1. decomposition of adsorbed HI to H and I adatoms over aluminum-terminated gamma-TiAl(110): harmonic transition-state theory on RPBE//rev-vdW-DF2 (remark: the path may rise further; only an estimate, as no saddle converged) log10 k$_{fwd}$ (s⁻¹) at 200 °C 13.0, log10 k$_{fwd}$ (s⁻¹) at 300 °C 13.1, log10 k$_{fwd}$ (s⁻¹) at 400 °C 13.1, log₁₀(k_−1/s⁻¹), reverse step, per site with θ = 1 for each reacting adsorbate, T = 300 °C 0.3, reactive sticking coefficient at 300 °C (log10) -1.9
2. formation of the OsBr$_{2}$⁺/Br⁻ ion pair in electron collisions with free OsBr$_{3}$ molecules: ωB97M-V//ωB97X-D3(BJ) (remark: not checked against measurements) thermochemical reaction threshold ΔE(0 K) 8.37 eV
3. HCHO adsorbed on the Al-terminated RuAl(100) surface: rev-vdW-DF2 closest C(ads)–Al(surf) contact 2.05 Å, closest O(ads)–Al(surf) contact 1.76 Å, C–H bond length in the adsorbate 1.11 Å, C–O bond length in the adsorbate 1.45 Å
4. OsSi [Pm-3m], 0.2 at.% excess Os: PBEsol + transition-state theory with r2SCAN vibrations (remark: the same calculation in r2SCAN missed its lab check on diffusion in compounds; a lower path may exist) Arrhenius activation energy of the Si net-transport diffusion coefficient (not the tracer one) at 300 °C 2.12 eV, lg D of Si at 100 °C, mass-transport diffusivity rather than tracer diffusivity, D in cm² s⁻¹ -32.1, lg D of Si at 300 °C, mass-transport diffusivity rather than tracer diffusivity, D in cm² s⁻¹ -22.1, lg D of Si at 400 °C, mass-transport diffusivity rather than tracer diffusivity, D in cm² s⁻¹ -19.4
5. amorphous Ga-Zn-O with Ga:Zn = 1:2, O atom (bonded to 1 Ga and 2 Zn at 1.81 to 1.92 Å), defect-free, melt-quenched sample 2: r2SCAN with semicore states (remark: such values missed their lab check; a learned potential made the glass) ¹⁷O quadrupolar coupling constant C_Q 5.17 MHz
6. one O atom filling a single Ni vacancy 4.0 Å beneath the Ni/Si-terminated (111) facet of NiSi, b < a < c setting, O relaxes off-site: r2SCAN+rVV10 on rescaled rev-vdW-DF2 geometries (remark: the same calculation in rev-vdW-DF2 missed its lab check on pure metals; a whole plane shifted sideways, so it may depend on the slab's size) substitutional defect formation energy E$_{f}$ (μ_O from gas-phase H$_{2}$O minus H$_{2}$, μ_Ni from the ferromagnetic elemental solid) 2.13 eV
7. clean GaN(0001)-2×2 with Ga adatoms, neutral Ge atom on Ga's site, 1.05 nm² cell: RPBE//r2SCAN+rVV10 (remark: r2SCAN+rVV10 missed its lab check; its electronic state is in doubt; the polar slab has an unscreened field) segregation energy from the fifth atomic layer to the top atomic layer (a site that bears an adatom) (negative if favourable) -1.07 eV
8. gaseous RuMeCl3⁻, doublet, anion of: trichloro(methyl)ruthenium: ωB97M-V//ωB97X-D3(BJ) (remark: a ground state's spin is unsure) change in electronic energy from doublet to quartet 0.06 eV